Calculated properties

According to BEEF-vdW, a neutral missing U atom in UGeTe (space group I4/mmm) (supercell of 30 atoms) has a D(E) averaged from about 0.4 eV below to about 0.4 eV above EF of 1.643 states/eV per atom, a spin polarisation in the vicinity of the Fermi level of 66.34 %, a total spin moment ms of the cell of 15.86 μ_B and a largest single-site spin moment (m_max) of 1.916 μ_B. According to HSE12s+SOC, LaNi₂Al₅ (0 1 0) (space group Immm) (10.5 Å thick) (remark: doubtful: it includes the strain energy of another functional's geometry) has a surface energy σ of 1.7 J/m2. At the r2SCAN meta-GGA level, substitutional As on the O site in ScAl₂CNO (space group R3̄m) (substitution level 1/8) shows a cell parameter a of 3.220 angstrom, a lattice parameter c of 46.08 angstrom, a mean nearest-neighbor distance dNN of the dopant site of 2.272 angstrom and a relative variation of the volume per atom of 3.346 %. At the vdW-DF-cx level, substitutional Y on the Sr site (next to 6 P and 8 Pd) in Sr₂Pd₃P₃ (space group Immm) (substitution level 1/8) shows a D(E) averaged from about 0.4 eV below to about 0.4 eV above EF of 0.332 states/eV per atom. At the SOGGA level, Y₅PdCu₄ (1 0 1) (space group P4/mmm) (10.1 Å thick) shows a D(E) averaged from about 0.2 eV below to about 0.2 eV above EF of 0.764 states/eV per atom. At the r2SCAN+D3(BJ) level, a nanosheet of MgZnBi (space group C2/m) (3-layer) shows an electron work function of 4.0 eV. According to GGA-PBEsol, V substituting for Si in ZrNi2Si2 (space group I4/mmm) (1 in 10) has a D(E) averaged from about 0.4 eV below to about 0.4 eV above EF of 0.648 states/eV per atom. According to r2SCAN+rVV10+SOC, the (010) surface of AgF2 (space group Pbcn) (10.6 Å film) (remark: doubtful: it includes the strain energy of another functional's geometry) has a surface energy σ of 1.0 J/m2. According to GGA-PBEsol, MnFe₅Ni₆ (1 0 0) (space group C2/m) (12.2 Å thick) has a magnetic moment of 1.6 μB/atom. At the HSE06 hybrid DFT level, CsKOs₂F₁₂ (space group R3̄m) shows a calculated energy gap of 3.6 eV. According to rVV10, a neutral B interstitial in Sb2Se (space group P-3m1) (36-atom cell, Sb-rich) has a defect formation enthalpy ΔHf of 2.4 eV. According to GFN1-xTB (tight binding), a neutral Si self-interstitial in GeSi₇ (space group Pmn2₁) (supercell of 32 atoms) has a calculated ε(lowest unoccupied) − ε(highest occupied) of 0.000 eV.